Calculated properties

| Crystal | Space group | Case | Method | Remark | Result |
|---|---|---|---|---|---|
| 4H-SiC | P6_3mc | complex formed by oxygen substituting for carbon and an interstitial fluorine atom, in its lowest form at each charge | HSE | not checked against measurements | ΔEf (q = +1, EF = E_VBM) at a hydrostatic volume change ΔV/V0 = -1.5% 210 meV; ΔEf (q = +1, EF = E_VBM) at a hydrostatic volume change ΔV/V0 = +1.5% -204 meV; change in defect formation energy at -2% biaxial strain in the (001) plane for charge state +1, with the Fermi level at the VBM 484 meV; change in defect formation energy at +2% biaxial strain in the (001) plane for charge state +1, with the Fermi level at the VBM -401 meV; E_form(ε = -1%) − E_form(ε = 0), uniaxial σ ∥ [100], q = +1, EF = EV, lowest-energy orientation 61 meV; E_form(ε = +1%) − E_form(ε = 0), uniaxial σ ∥ [100], q = +1, EF = EV, lowest-energy orientation -110 meV |
| HfSiO4 | I4_1/amd | tin substituting for hafnium, in its lowest form at each charge | HSE | the supercell may bias an open shell's anisotropy; not checked against measurements | ΔEf (q = +1, EF = E_VBM) at a hydrostatic volume change ΔV/V0 = -1.5% -4 meV; ΔEf (q = +1, EF = E_VBM) at a hydrostatic volume change ΔV/V0 = +1.5% -1 meV; change in defect formation energy at -2% biaxial strain in the (001) plane for charge state +1, with the Fermi level at the VBM -128 meV; change in defect formation energy at +2% biaxial strain in the (001) plane for charge state +1, with the Fermi level at the VBM 78 meV; E_form(ε = -1%) − E_form(ε = 0), uniaxial σ ∥ [100], q = +1, EF = EV, lowest-energy orientation -30 meV; E_form(ε = +1%) − E_form(ε = 0), uniaxial σ ∥ [100], q = +1, EF = EV, lowest-energy orientation 19 meV |
| tetragonal MoSi2 | - | gallium substituting for silicon | GGA-PBEsol | not checked against measurements | formation energy change ΔE_form for a -1.5% hydrostatic change in cell volume 44 meV; formation energy change ΔE_form for a +1.5% hydrostatic change in cell volume -43 meV; change in defect formation energy at -2% biaxial strain in the (001) plane -4 meV; change in defect formation energy at +2% biaxial strain in the (001) plane 13 meV; formation energy change ΔE_form (uniaxial stress ∥ [100], -1% strain) -5 meV; formation energy change ΔE_form (uniaxial stress ∥ [100], +1% strain) -1 meV |
| monoclinic HfO2 | P2_1/c | sulfur substituting for oxygen, in its lowest form at each charge | HSE | not checked against measurements | ΔEf (q = +2, EF = E_VBM) at a hydrostatic volume change ΔV/V0 = -1.5% 122 meV; ΔEf (q = +2, EF = E_VBM) at a hydrostatic volume change ΔV/V0 = +1.5% -152 meV; change in defect formation energy at -2% biaxial strain in the (001) plane for charge state +2, with the Fermi level at the VBM 334 meV; change in defect formation energy at +2% biaxial strain in the (001) plane for charge state +2, with the Fermi level at the VBM -408 meV; formation energy change ΔE_form at the VBM for defect charge +2 (uniaxial stress ∥ [100], -1% strain) 3 meV; formation energy change ΔE_form at the VBM for defect charge +2 (uniaxial stress ∥ [100], +1% strain) -8 meV |
| B2 AlNi | - | tantalum substituting for aluminum | GGA-PBEsol | not checked against measurements | formation energy change ΔE_form for a -1.5% hydrostatic change in cell volume 108 meV; formation energy change ΔE_form for a +1.5% hydrostatic change in cell volume -101 meV; change in defect formation energy at -2% biaxial strain in the (001) plane 112 meV; change in defect formation energy at +2% biaxial strain in the (001) plane -77 meV; formation energy change ΔE_form (uniaxial stress ∥ [100], -1% strain) 16 meV; formation energy change ΔE_form (uniaxial stress ∥ [100], +1% strain) -13 meV |
| Ru | - | hafnium substitutional | GGA-PBEsol | this method missed its lab check | formation energy change ΔE_form for a -1.5% hydrostatic change in cell volume 196 meV; formation energy change ΔE_form for a +1.5% hydrostatic change in cell volume -193 meV; change in defect formation energy at -2% biaxial strain in the (001) plane 310 meV; change in defect formation energy at +2% biaxial strain in the (001) plane -296 meV; formation energy change ΔE_form (uniaxial stress ∥ [100], -1% strain) 54 meV; formation energy change ΔE_form (uniaxial stress ∥ [100], +1% strain) -56 meV |
| AlN | - | titanium substituting for aluminum, in its lowest form at each charge | HSE | not checked against measurements | change in defect formation energy at -1.5% volumetric strain under hydrostatic deformation, charge state 0 97 meV; change in defect formation energy at +1.5% volumetric strain under hydrostatic deformation, charge state 0 -94 meV; change in defect formation energy at -2% biaxial strain in the (001) plane for charge state 0 275 meV; change in defect formation energy at +2% biaxial strain in the (001) plane for charge state 0 -290 meV; formation energy at -1% strain under [100] uniaxial stress relative to the unstrained crystal, charge state 0, energetically most favourable orientation 37 meV; formation energy at +1% strain under [100] uniaxial stress relative to the unstrained crystal, charge state 0, energetically most favourable orientation -61 meV |
| GaN | - | interstitial gold atom, in its lowest form at each charge | HSE | not checked against measurements | change in defect formation energy at -1.5% volumetric strain under hydrostatic deformation, charge state 0 460 meV; change in defect formation energy at +2% biaxial strain in the (001) plane for charge state 0 -974 meV; formation energy at -1% strain under [100] uniaxial stress relative to the unstrained crystal, charge state 0, energetically most favourable orientation 130 meV; formation energy at +1% strain under [100] uniaxial stress relative to the unstrained crystal, charge state 0, energetically most favourable orientation -215 meV |
| L12 Al3Sc | Pm-3m | Sb on Al's site | GGA-PBEsol | not checked against measurements | formation energy change ΔE_form for a -1.5% hydrostatic change in cell volume 67 meV; formation energy change ΔE_form for a +1.5% hydrostatic change in cell volume -66 meV; formation energy relative to the unstrained crystal at -2% biaxial strain in the (001) plane, most stable orientation 126 meV; formation energy relative to the unstrained crystal at +2% biaxial strain in the (001) plane, most stable orientation -154 meV; formation enthalpy change with uniaxial loading along [100] to -1% strain, for the preferred defect orientation 26 meV; formation enthalpy change with uniaxial loading along [100] to +1% strain, for the preferred defect orientation -33 meV |
| bixbyite In2O3 | Ia-3 | Br on O's site, in its lowest form at each charge | HSE | the supercell may bias an open shell's anisotropy; not checked against measurements | ΔEf (q = +2, EF = E_VBM) at a hydrostatic volume change ΔV/V0 = -1.5% 284 meV; ΔEf (q = +2, EF = E_VBM) at a hydrostatic volume change ΔV/V0 = +1.5% -281 meV; formation energy shift for q = +2 at EF = EV under -2% in-plane biaxial strain on (001), energetically preferred orientation 263 meV; formation energy shift for q = +2 at EF = EV under +2% in-plane biaxial strain on (001), energetically preferred orientation -429 meV; E_form(ε = -1%) − E_form(ε = 0), uniaxial σ ∥ [110], q = +2, EF = EV, lowest-energy orientation 37 meV; E_form(ε = +1%) − E_form(ε = 0), uniaxial σ ∥ [110], q = +2, EF = EV, lowest-energy orientation -116 meV |
| monoclinic Ga2O3 | - | antimony substituting for gallium, in its lowest form at each charge | HSE | not checked against measurements | change in defect formation energy at -1.5% volumetric strain under hydrostatic deformation, charge state 0 261 meV; change in defect formation energy at +1.5% volumetric strain under hydrostatic deformation, charge state 0 -256 meV; change in defect formation energy at -2% biaxial strain in the (001) plane for charge state 0 497 meV; change in defect formation energy at +2% biaxial strain in the (001) plane for charge state 0 -523 meV; formation energy relative to the unstrained crystal at -1% strain under [100] uniaxial stress, defect charge 0 59 meV; formation energy relative to the unstrained crystal at +1% strain under [100] uniaxial stress, defect charge 0 -59 meV |
| zinc-blende SiGe | F-43m | interstitial H next to interstitial O, an ordered alloy, in its lowest form at each charge | HSE | not checked against measurements | ΔEf (q = -1, EF = E_VBM) at a hydrostatic volume change ΔV/V0 = -1.5% 92 meV; ΔEf (q = -1, EF = E_VBM) at a hydrostatic volume change ΔV/V0 = +1.5% -93 meV; formation energy shift for q = -1 at EF = EV under -2% in-plane biaxial strain on (001), energetically preferred orientation 45 meV; formation energy shift for q = -1 at EF = EV under +2% in-plane biaxial strain on (001), energetically preferred orientation -344 meV; E_form(ε = -1%) − E_form(ε = 0), uniaxial σ ∥ [110], q = -1, EF = EV, lowest-energy orientation -83 meV; E_form(ε = +1%) − E_form(ε = 0), uniaxial σ ∥ [110], q = -1, EF = EV, lowest-energy orientation -130 meV |
| Pt | - | germanium substitutional | GGA-PBEsol | this method missed its lab check | formation energy change ΔE_form for a -1.5% hydrostatic change in cell volume -12 meV; formation energy change ΔE_form for a +1.5% hydrostatic change in cell volume 7 meV; change in defect formation energy at -2% biaxial strain in the (111) plane -28 meV; change in defect formation energy at +2% biaxial strain in the (111) plane -8 meV; formation energy change ΔE_form (uniaxial stress ∥ [100], -1% strain) -5 meV; formation energy change ΔE_form (uniaxial stress ∥ [100], +1% strain) -3 meV |
| Si | - | indium substitutional, in its lowest form at each charge | HSE | - | change in defect formation energy at -1.5% volumetric strain under hydrostatic deformation, charge state 0 111 meV; change in defect formation energy at +1.5% volumetric strain under hydrostatic deformation, charge state 0 -109 meV; ΔEf at -2% biaxial strain in the (001) plane, lowest-energy defect orientation, q = 0 104 meV; ΔEf at +2% biaxial strain in the (001) plane, lowest-energy defect orientation, q = 0 -262 meV; formation energy at -1% strain under [110] uniaxial stress relative to the unstrained crystal, charge state 0, energetically most favourable orientation -8 meV; formation energy at +1% strain under [110] uniaxial stress relative to the unstrained crystal, charge state 0, energetically most favourable orientation -68 meV |
| ZnO | - | complex formed by aluminum substituting for zinc and a zinc-site vacancy, in its lowest form at each charge | HSE | not checked against measurements | ΔEf (q = +1, EF = E_VBM) at a hydrostatic volume change ΔV/V0 = -1.5% 16 meV; ΔEf (q = +1, EF = E_VBM) at a hydrostatic volume change ΔV/V0 = +1.5% -35 meV; change in defect formation energy at -2% biaxial strain in the (001) plane for charge state +1, with the Fermi level at the VBM -39 meV; change in defect formation energy at +2% biaxial strain in the (001) plane for charge state +1, with the Fermi level at the VBM -45 meV; E_form(ε = -1%) − E_form(ε = 0), uniaxial σ ∥ [100], q = +1, EF = EV, lowest-energy orientation 12 meV; E_form(ε = +1%) − E_form(ε = 0), uniaxial σ ∥ [100], q = +1, EF = EV, lowest-energy orientation 6 meV |
| ZnGaInO4 | P2/m | complex formed by tin substituting for indium and an indium-site vacancy, with its cations ordered, in its lowest form at each charge | HSE | the supercell may bias an open shell's anisotropy; not checked against measurements | ΔEf (q = -1, EF = E_VBM) at a hydrostatic volume change ΔV/V0 = -1.5% -11 meV; ΔEf (q = -1, EF = E_VBM) at a hydrostatic volume change ΔV/V0 = +1.5% 0 meV; change in defect formation energy at -2% biaxial strain in the (001) plane for charge state -1, with the Fermi level at the VBM -185 meV; change in defect formation energy at +2% biaxial strain in the (001) plane for charge state -1, with the Fermi level at the VBM 68 meV; formation energy change ΔE_form at the VBM for defect charge -1 (uniaxial stress ∥ [100], -1% strain) -32 meV; formation energy change ΔE_form at the VBM for defect charge -1 (uniaxial stress ∥ [100], +1% strain) 23 meV |
| monoclinic ZrO2 | - | complex formed by an interstitial hydrogen atom and the oxygen self-interstitial, in its lowest form at each charge | HSE | not checked against measurements | ΔEf (q = -1, EF = E_VBM) at a hydrostatic volume change ΔV/V0 = -1.5% 90 meV; ΔEf (q = -1, EF = E_VBM) at a hydrostatic volume change ΔV/V0 = +1.5% -61 meV; change in defect formation energy at -2% biaxial strain in the (001) plane for charge state -1, with the Fermi level at the VBM 148 meV; change in defect formation energy at +2% biaxial strain in the (001) plane for charge state -1, with the Fermi level at the VBM -40 meV; formation energy change ΔE_form at the VBM for defect charge -1 (uniaxial stress ∥ [100], -1% strain) 0 meV; formation energy change ΔE_form at the VBM for defect charge -1 (uniaxial stress ∥ [100], +1% strain) 8 meV |
| beta-Si3N4 | - | boron substituting for silicon, in its lowest form at each charge | HSE | the supercell may bias an open shell's anisotropy; not checked against measurements | change in defect formation energy at -1.5% volumetric strain under hydrostatic deformation, charge state 0 -161 meV; change in defect formation energy at +1.5% volumetric strain under hydrostatic deformation, charge state 0 151 meV; change in defect formation energy at -2% biaxial strain in the (001) plane for charge state 0 -242 meV; formation energy at -1% strain under [100] uniaxial stress relative to the unstrained crystal, charge state 0, energetically most favourable orientation -36 meV; formation energy at +1% strain under [100] uniaxial stress relative to the unstrained crystal, charge state 0, energetically most favourable orientation 17 meV |
| α-Al2O3 | R-3c | tin substituting for aluminum, in its lowest form at each charge | HSE | not checked against measurements | ΔEf (q = -1, EF = E_VBM) at a hydrostatic volume change ΔV/V0 = -1.5% 410 meV; ΔEf (q = -1, EF = E_VBM) at a hydrostatic volume change ΔV/V0 = +1.5% -405 meV; change in defect formation energy at -2% biaxial strain in the (001) plane for charge state -1, with the Fermi level at the VBM 1089 meV; change in defect formation energy at +2% biaxial strain in the (001) plane for charge state -1, with the Fermi level at the VBM -1241 meV; formation energy change ΔE_form at the VBM for defect charge -1 (uniaxial stress ∥ [100], -1% strain) 182 meV; formation energy change ΔE_form at the VBM for defect charge -1 (uniaxial stress ∥ [100], +1% strain) -226 meV |
| Ge | - | manganese substitutional, in its lowest form at each charge | HSE | - | ΔEf (q = -1, EF = E_VBM) at a hydrostatic volume change ΔV/V0 = -1.5% 44 meV; ΔEf (q = -1, EF = E_VBM) at a hydrostatic volume change ΔV/V0 = +1.5% -46 meV; formation energy shift for q = -1 at EF = EV under -2% in-plane biaxial strain on (001), energetically preferred orientation -132 meV; formation energy shift for q = -1 at EF = EV under +2% in-plane biaxial strain on (001), energetically preferred orientation -392 meV; E_form(ε = +1%) − E_form(ε = 0), uniaxial σ ∥ [110], q = -1, EF = EV, lowest-energy orientation -92 meV |
| Mo | Im-3m | Al on Mo's site | GGA-PBEsol | this method missed its lab check | formation energy change ΔE_form for a -1.5% hydrostatic change in cell volume -37 meV; formation energy change ΔE_form for a +1.5% hydrostatic change in cell volume 30 meV; change in defect formation energy at -2% biaxial strain in the (110) plane -61 meV; change in defect formation energy at +2% biaxial strain in the (110) plane 38 meV; formation energy change ΔE_form (uniaxial stress ∥ [100], -1% strain) -15 meV; formation energy change ΔE_form (uniaxial stress ∥ [100], +1% strain) 7 meV |
| cubic diamond (C) | - | complex formed by a nitrogen substitutional and the carbon self-interstitial, in its lowest form at each charge | HSE | - | change in defect formation energy at -1.5% volumetric strain under hydrostatic deformation, charge state 0 432 meV; change in defect formation energy at +1.5% volumetric strain under hydrostatic deformation, charge state 0 -421 meV; ΔEf at -2% biaxial strain in the (001) plane, lowest-energy defect orientation, q = 0 233 meV; ΔEf at +2% biaxial strain in the (001) plane, lowest-energy defect orientation, q = 0 -1359 meV; formation energy at -1% strain under [110] uniaxial stress relative to the unstrained crystal, charge state 0, energetically most favourable orientation 45 meV; formation energy at +1% strain under [110] uniaxial stress relative to the unstrained crystal, charge state 0, energetically most favourable orientation -343 meV |
| cubic Y2O3 | - | complex formed by nitrogen substituting for oxygen and an oxygen-site vacancy, in its lowest form at each charge | HSE | not checked against measurements | ΔEf (q = -1, EF = E_VBM) at a hydrostatic volume change ΔV/V0 = -1.5% 71 meV; ΔEf (q = -1, EF = E_VBM) at a hydrostatic volume change ΔV/V0 = +1.5% -75 meV; formation energy shift for q = -1 at EF = EV under -2% in-plane biaxial strain on (001), energetically preferred orientation 34 meV; formation energy shift for q = -1 at EF = EV under +2% in-plane biaxial strain on (001), energetically preferred orientation -202 meV; E_form(ε = -1%) − E_form(ε = 0), uniaxial σ ∥ [110], q = -1, EF = EV, lowest-energy orientation -4 meV; E_form(ε = +1%) − E_form(ε = 0), uniaxial σ ∥ [110], q = -1, EF = EV, lowest-energy orientation -47 meV |
| Cu | - | zinc substitutional | GGA-PBEsol | this method missed its lab check | formation energy change ΔE_form for a -1.5% hydrostatic change in cell volume 29 meV; formation energy change ΔE_form for a +1.5% hydrostatic change in cell volume -28 meV; change in defect formation energy at -2% biaxial strain in the (111) plane 44 meV; change in defect formation energy at +2% biaxial strain in the (111) plane -55 meV; formation energy change ΔE_form (uniaxial stress ∥ [100], -1% strain) 2 meV; formation energy change ΔE_form (uniaxial stress ∥ [100], +1% strain) -5 meV |
| alpha-quartz SiO2 | - | complex formed by carbon substituting for silicon and an oxygen-site vacancy, in its lowest form at each charge | HSE | depends on the cell's size; not checked against measurements | ΔEf (q = -2, EF = E_VBM) at a hydrostatic volume change ΔV/V0 = -1.5% -41 meV; ΔEf (q = -2, EF = E_VBM) at a hydrostatic volume change ΔV/V0 = +1.5% 50 meV; change in defect formation energy at -2% biaxial strain in the (001) plane for charge state -2, with the Fermi level at the VBM -40 meV; change in defect formation energy at +2% biaxial strain in the (001) plane for charge state -2, with the Fermi level at the VBM 132 meV; E_form(ε = -1%) − E_form(ε = 0), uniaxial σ ∥ [100], q = -2, EF = EV, lowest-energy orientation -59 meV; E_form(ε = +1%) − E_form(ε = 0), uniaxial σ ∥ [100], q = -2, EF = EV, lowest-energy orientation -65 meV |
| Al | Fm-3m | Si on Al's site | GGA-PBEsol | this method missed its lab check | formation energy change ΔE_form for a -1.5% hydrostatic change in cell volume -19 meV; formation energy change ΔE_form for a +1.5% hydrostatic change in cell volume 18 meV; change in defect formation energy at -2% biaxial strain in the (111) plane -33 meV; change in defect formation energy at +2% biaxial strain in the (111) plane 25 meV; formation energy change ΔE_form (uniaxial stress ∥ [100], -1% strain) -3 meV; formation energy change ΔE_form (uniaxial stress ∥ [100], +1% strain) 5 meV |
| W | - | chromium substitutional | GGA-PBEsol | this method missed its lab check | formation energy change ΔE_form for a -1.5% hydrostatic change in cell volume -119 meV; formation energy change ΔE_form for a +1.5% hydrostatic change in cell volume 111 meV; change in defect formation energy at -2% biaxial strain in the (110) plane -211 meV; change in defect formation energy at +2% biaxial strain in the (110) plane 151 meV; formation energy change ΔE_form (uniaxial stress ∥ [100], -1% strain) -37 meV; formation energy change ΔE_form (uniaxial stress ∥ [100], +1% strain) 32 meV |
| MnP-type NiSi | - | vanadium substituting for nickel | GGA-PBEsol | not checked against measurements | formation energy change ΔE_form for a -1.5% hydrostatic change in cell volume 93 meV; formation energy change ΔE_form for a +1.5% hydrostatic change in cell volume -91 meV; change in defect formation energy at -2% biaxial strain in the (001) plane -10 meV; change in defect formation energy at +2% biaxial strain in the (001) plane -59 meV; formation energy change ΔE_form (uniaxial stress ∥ [100], -1% strain) 40 meV; formation energy change ΔE_form (uniaxial stress ∥ [100], +1% strain) -43 meV |
| ordered Hf0.5Zr0.5O2 | Pc | scandium substituting for hafnium, an ordered alloy, in its lowest form at each charge | HSE | not checked against measurements | ΔEf (q = -1, EF = E_VBM) at a hydrostatic volume change ΔV/V0 = -1.5% 17 meV; ΔEf (q = -1, EF = E_VBM) at a hydrostatic volume change ΔV/V0 = +1.5% -16 meV; change in defect formation energy at -2% biaxial strain in the (001) plane for charge state -1, with the Fermi level at the VBM -14 meV; change in defect formation energy at +2% biaxial strain in the (001) plane for charge state -1, with the Fermi level at the VBM -7 meV; formation energy change ΔE_form at the VBM for defect charge -1 (uniaxial stress ∥ [100], -1% strain) -25 meV; formation energy change ΔE_form at the VBM for defect charge -1 (uniaxial stress ∥ [100], +1% strain) 22 meV |
| CuAu-type In0.5Ga0.5As | - | antisite arsenic on the gallium sublattice, an ordered alloy, in its lowest form at each charge | HSE | not checked against measurements | ΔEf (q = +1, EF = E_VBM) at a hydrostatic volume change ΔV/V0 = -1.5% 57 meV; ΔEf (q = +1, EF = E_VBM) at a hydrostatic volume change ΔV/V0 = +1.5% -56 meV; change in defect formation energy at -2% biaxial strain in the (001) plane for charge state +1, with the Fermi level at the VBM 157 meV; change in defect formation energy at +2% biaxial strain in the (001) plane for charge state +1, with the Fermi level at the VBM -123 meV; formation enthalpy change of the defect in charge state +1 with uniaxial loading along the tetragonal-cell [100] direction to -1% strain, Fermi energy at the valence-band edge 71 meV; formation enthalpy change of the defect in charge state +1 with uniaxial loading along the tetragonal-cell [100] direction to +1% strain, Fermi energy at the valence-band edge -11 meV |
| GaAs | - | complex formed by copper substituting for gallium and oxygen substituting for arsenic, in its lowest form at each charge | HSE | - | ΔEf (q = -1, EF = E_VBM) at a hydrostatic volume change ΔV/V0 = -1.5% -142 meV; ΔEf (q = -1, EF = E_VBM) at a hydrostatic volume change ΔV/V0 = +1.5% 130 meV; formation energy shift for q = -1 at EF = EV under -2% in-plane biaxial strain on (001), energetically preferred orientation -326 meV; formation energy shift for q = -1 at EF = EV under +2% in-plane biaxial strain on (001), energetically preferred orientation 39 meV; E_form(ε = -1%) − E_form(ε = 0), uniaxial σ ∥ [110], q = -1, EF = EV, lowest-energy orientation -139 meV; E_form(ε = +1%) − E_form(ε = 0), uniaxial σ ∥ [110], q = -1, EF = EV, lowest-energy orientation -13 meV |
| Si2N2O | Cmc2_1 | complex formed by an oxygen-site vacancy and an interstitial hydrogen atom, in its lowest form at each charge | HSE | not checked against measurements | ΔEf (q = -1, EF = E_VBM) at a hydrostatic volume change ΔV/V0 = -1.5% -50 meV; ΔEf (q = -1, EF = E_VBM) at a hydrostatic volume change ΔV/V0 = +1.5% 63 meV; change in defect formation energy at -2% biaxial strain in the (001) plane for charge state -1, with the Fermi level at the VBM -234 meV; change in defect formation energy at +2% biaxial strain in the (001) plane for charge state -1, with the Fermi level at the VBM 269 meV; formation energy change ΔE_form at the VBM for defect charge -1 (uniaxial stress ∥ [100], -1% strain) -100 meV; formation energy change ΔE_form at the VBM for defect charge -1 (uniaxial stress ∥ [100], +1% strain) 87 meV |